Calculated properties

GGA-PBEsol run on YGa2AlO6 (R3) (remark: doubtful) finished: hole mass (harmonic mean over directions) = 2.442 m_e
GGA-PBE run on titanium dioxide (P21/c, monoclinic), at the lattice parameters of ZrO2 finished: hole mass (harmonic mean over directions) = 1.485 m_e [measured: unstrained TiO2 (anatase, I41/amd): hole mass = 0.8 m_e]
GGA-PBE run on In3Sc2AlN6 (P31m) (remark: doubtful) finished: hole mass (harmonic mean over directions) = 0.576 m_e
GGA-PBEsol run on high quartz (silica), under biaxial strain of -2.4% in the (0001) plane (remark: doubtful) finished: hole mass (harmonic mean over directions) = 2.192 m_e
GGA-PBEsol run on GaN3Y2 (I4/mmm, tetragonal) finished: hole mass (harmonic mean over directions) = 0.357 m_e, shear modulus (Hill average) = 106.9 GPa, Young's modulus (Hill average) = 263.4 GPa, elastic constant C11 = 307.1 GPa, elastic constant C12 = 62.51 GPa
rev-vdW-DF2 run on ordered GeS0.125Se0.375Te0.5 (Pm, monoclinic), uniaxial [010] strain of +0.8% finished: hole mass (harmonic mean over directions) = 0.287 m_e, energy relative to the unstrained cell = 0.218 meV/atom, uniaxial stress, positive in tension = 0.334 GPa
GGA-PBEsol run on ordered KTa0.5Nb0.5O3 (Pm, monoclinic), under biaxial strain of -4.5% in the (001) plane finished: hole mass (harmonic mean over directions) = 1.583 m_e, energy relative to the unstrained cell = 54.51 meV/atom, mean in-plane stress, positive in tension = -8.713 GPa
r²SCAN run on In2O6SiZn (I4/m, tetragonal) (remark: doubtful) finished: hole mass (harmonic mean over directions) = 1.340 m_e
r²SCAN run on Ba2O6PbZr (I4/m, tetragonal) (remark: doubtful) finished: hole mass (harmonic mean over directions) = 1.866 m_e
WC run on Ba4TiSnO8 (C2/m) (remark: doubtful) finished: hole mass (harmonic mean over directions) = 1.671 m_e
r²SCAN+D3(BJ) run on Ag3Br2Cl2Cu (R-3m, rhombohedral) finished: hole mass (harmonic mean over directions) = 1.906 m_e
DFT-LDA run on In3V3N8 (Pm), +2.4% biaxial strain in the (001) plane (remark: doubtful) finished: hole mass (harmonic mean over directions) = 1.517 m_e
GGA-PBEsol run on ordered Mg0.25Cd0.5Zn0.25Te (Cm, monoclinic), under +1.5% shear between [100] and [010] finished: hole mass (harmonic mean over directions) = 0.225 m_e, energy relative to the unstrained cell = 0.268 meV/atom, shear stress = 0.170 GPa
GGA-PBE run on ScCu3In2O6 (C2/m), -1.5% uniaxial strain along [100] (remark: doubtful) finished: hole mass (harmonic mean over directions) = 3.334 m_e
GGA-PBE run on C7PbSi6 (I-4m2, tetragonal) (remark: doubtful) finished: hole mass (harmonic mean over directions) = 0.820 m_e
optB88-vdW run on Ag3AuCl4 (P-43m, cubic) finished: hole mass (harmonic mean over directions) = 0.761 m_e
GGA-PBEsol run on ordered Mg0.5Zn0.5Al2O4 (F-43m, cubic), under biaxial strain of -0.75% in the (111) plane (remark: doubtful) finished: hole mass (harmonic mean over directions) = 1.074 m_e
optB88-vdW run on ordered W0.5Mo0.5S1.25Se0.75, sheet, +3.6% in-plane uniaxial strain perpendicular to the shortest lattice vector finished: hole mass (harmonic mean over directions) = 2.098 m_e, energy relative to the unstrained cell = 14.18 meV/atom, uniaxial stress, positive in tension = 4.021 N/m
GFN1-xTB (tight binding) run on ordered Sn0.125Si0.875C (R3m, rhombohedral), under biaxial strain of -1% in the (0001) plane finished: hole mass (harmonic mean over directions) = 1.360 m_e
DFT-LDA run on ordered GaTe0.5Se0.5 (P-6m2, hexagonal), under biaxial strain of -3% in the (0001) plane finished: hole mass (harmonic mean over directions) = 0.211 m_e
GGA-PBE run on LaYAl2O6 (P4/mmm), at 2.5 GPa (remark: doubtful) finished: hole mass (harmonic mean over directions) = 0.868 m_e
GGA-PBEsol run on La5O9Y (Cm, monoclinic), -3.6% biaxial strain parallel to (010), zero out-of-plane strain (remark: doubtful) finished: hole mass (harmonic mean over directions) = 2.083 m_e
GGA-PBEsol run on Mg3SeTe2 (Immm, orthorhombic) finished: hole mass (harmonic mean over directions) = 0.478 m_e
rev-vdW-DF2 run on AlBN2 (Pmm2, orthorhombic) finished: hole mass (harmonic mean over directions) = 1.625 m_e